Within DFT (r2SCAN), a Zn atom (bonded to 4 O; to 3 O without the defect; 3.68 Å from the defect) at interstitial H (charge -1; as a hydroxyl; nearest metals Zn at 2.4 Å, Ga at 2.4 Å, Ga at 2.8 Å, Ga at 3.4 Å and Ga at 3.6 Å) in a-InGaZnO4 obtained at a quenching rate of 270 K ps⁻¹ (remark: not checked against measurements; a learned potential made the glass; metals trap two of the electrons, and in HSE06 such forms are almost never as stable as charge +1; includes a lasting rearrangement of the glass; without the cell's charged background, about 0.2 eV higher per unit of positive charge; with the core hole its sign may differ) is found to have an initial-state Zn 1s binding-energy shift (relative to its element's mean in the defect-free film) of 0.59 eV and an initial-state Zn 1s binding-energy shift (relative to the same atom without the defect) of 0.33 eV. Within DFT (r2SCAN), a Zn atom (bonded to 4 O; 3.35 Å from the defect) at an O vacancy (charge +2; the missing O was bonded to 2 In and 2 Zn; nearest metals In at 2.2 Å, Zn at 2.3 Å, Zn at 2.4 Å, In at 2.6 Å and Zn at 3.4 Å) in amorphous indium zinc oxide with an atomic In:Zn ratio of 1:2 (remark: not checked against measurements; a learned potential made the glass; includes a lasting rearrangement of the glass; without the cell's charged background, about 0.2 eV higher per unit of positive charge; with the core hole its sign may differ) is found to have an initial-state Zn 1s binding-energy shift (relative to its element's mean in the defect-free film) of -0.09 eV and an initial-state Zn 1s binding-energy shift (relative to the same atom without the defect) of 0.32 eV. A Zn atom (bonded to 4 O; 3.32 Å from the defect) at an O vacancy (charge +2; the missing O was bonded to 2 In, 1 Ga and 1 Zn; nearest metals In at 2.0 Å, Zn at 2.2 Å, Ga at 2.3 Å, In at 2.7 Å and Zn at 3.3 Å) in a-In–Ga–Zn–O with cation ratio In:Ga:Zn = 1:3:6 was studied in DFT (r2SCAN) (remark: not checked against measurements; a learned potential made the glass; includes a lasting rearrangement of the glass; without the cell's charged background, about 0.2 eV higher per unit of positive charge; with the core hole its sign may differ), where its initial-state Zn 1s binding-energy shift (relative to its element's mean in the defect-free film) equals 0.03 eV and its initial-state Zn 1s binding-energy shift (relative to the same atom without the defect) equals 0.09 eV. A Zn atom (bonded to 4 O; to 5 O without the defect; 3.59 Å from the defect) at an O vacancy holding one H (charge -1; as H on metal; the missing O was bonded to 1 In and 2 Ga; nearest metals Ga at 1.9 Å, In at 2.5 Å, Ga at 2.7 Å, In at 3.0 Å and In at 3.6 Å) in a-In–Ga–Zn–O with cation ratio In:Ga:Zn = 1:2:1 was studied in DFT (r2SCAN) (remark: not checked against measurements; a learned potential made the glass; metals trap two of the electrons, and in HSE06 such forms are almost never as stable as charge +1; includes a lasting rearrangement of the glass; without the cell's charged background, about 0.2 eV higher per unit of positive charge; with the core hole its sign may differ), where its initial-state Zn 1s binding-energy shift (relative to its element's mean in the defect-free film) equals 0.42 eV and its initial-state Zn 1s binding-energy shift (relative to the same atom without the defect) equals 0.40 eV.